lithium arsenate (Pmn2₁, #31) by r2SCAN meta-GGA => elastic constant C44 36.7 GPa, elastic constant C55 43.5 GPa, elastic constant C66 40.5 GPa